Computed values

crystal  space group  case  method  result  experiment
ordered Ba$_{0.5}$Ca$_{0.5}$Te  I4$_1$/amd, tetragonal  -  r2SCAN+rVV10  density 4.74 g/cc; E$_{coh}$ per atom 4.33 eV per atom  -
PbBiAs$_2$  R3m, rhombohedral  -  r²SCAN  density 8.56 g/cc; decomposition energy (negative if stable) 75 meV/atom; E$_{coh}$ per atom 2.69 eV per atom; DOS at the Fermi level 0.57 per eV per atom  -
MoSi$_2$O$_5$(AsO$_4$)  Ccc2, orthorhombic  -  r2SCAN+U  density 3.58 g/cc  -
NaMnF4  Cmm2  -  r2SCAN+U  density 3.27 g/cc; decomposition energy (negative if stable) 36 meV/atom  -
LiGaGe  F-43m  -  PBE  density 4.52 g/cc; E$_{coh}$ per atom 2.94 eV per atom; DOS at the Fermi level 0.02 per eV per atom  LiGaGe (hexagonal, P63mc): density = 4.84 g/cm³ (from lattice constants)
Ca3BiS3Br3  R-3m  -  r2SCAN+rVV10  density 4.01 g/cc; decomposition energy (negative if stable) 15 meV/atom; E$_{coh}$ per atom 4.16 eV per atom  -
PbSb2O6-type CaSb2O6  P-31m  -  r2SCAN+U  density 5.24 g/cc; decomposition energy (negative if stable) -78 meV/atom  -
FeZr(BO$_3$)$_2$  R$\bar{3}$, rhombohedral  -  PBE  density 4.25 g/cc; decomposition energy (negative if stable) 73 meV/atom; E$_{coh}$ per atom 6.60 eV per atom  -
Ag$_3$Sb  P4/nmm, tetragonal  -  r²SCAN  density 9.19 g/cc; E$_{coh}$ per atom 2.74 eV per atom; DOS at the Fermi level 0.308 per eV per atom  Ag3Sb (dyscrasite, Pmm2): density = 9.74 g/cm³
CsLi$_4$CrTe$_4$  Imma, orthorhombic  -  r²SCAN  density 4.00 g/cc; decomposition energy (negative if stable) 87 meV/atom; E$_{coh}$ per atom 2.91 eV per atom  -
RhPd$_4$Zn$_5$  P4/m, tetragonal  spin-unpolarized  r²SCAN  density 10.33 g/cc; E$_{coh}$ per atom 3.51 eV per atom; DOS at the Fermi level 0.20 per eV per atom  -
Zn$_2$Be$_5$Mn$_3$S$_{10}$  P3m1, trigonal  -  r2SCAN+rVV10  density 3.20 g/cc; decomposition energy (negative if stable) 63 meV/atom; E$_{coh}$ per atom 4.28 eV per atom  -
Gd2MgGeO6  P21/c  -  r²SCAN  density 7.53 g/cc; decomposition energy (negative if stable) -14 meV/atom; E$_{coh}$ per atom 6.15 eV per atom  -
ThPtC6  P-3m1  -  r²SCAN  density 8.36 g/cc; decomposition energy (negative if stable) 97 meV/atom; E$_{coh}$ per atom 7.39 eV per atom; DOS at the Fermi level 0.35 per eV per atom  -
CsSrTaO4  P4/nmm  -  r²SCAN  density 6.67 g/cc; decomposition energy (negative if stable) 11 meV/atom; E$_{coh}$ per atom 6.08 eV per atom  -
YCBr  C2/m, monoclinic  -  r2SCAN+rVV10  density 4.67 g/cc; decomposition energy (negative if stable) -9 meV/atom; E$_{coh}$ per atom 5.82 eV per atom; DOS at the Fermi level 0.24 per eV per atom  -